NiPtSi (F-43m)
functional: r2SCAN
electronic density of states near the Fermi level (within about 0.2 eV): 0.578 states/eV per atom
⟨vF⟩: 7.079 10⁵ m/s

Ni2Ge (P63/mmc)
functional: r2SCAN
electronic density of states near the Fermi level (within about 0.2 eV): 0.608 states/eV per atom